Simulation summary

O3Rb2Sn2 in R-3m, no. 166 by r2SCAN → elastic shear modulus 23 GPa, E-modulus 54 GPa